## chlorine-on-oxygen substitutional defect in InGaZnO4 (amorphous, low density, 5.24 g/cm³), parent site O, CN = 3: Ga (1.82 Å), Zn (1.90 Å), In (2.11 Å)
HISS results
remark: a learned potential made the glass; not checked against measurements; one site in one model
Fermi level, counted upwards from the conduction band minimum, at which the ion takes two electrons and parts into a neutral O vacancy and a distant ion (charge +1): -0.45 eV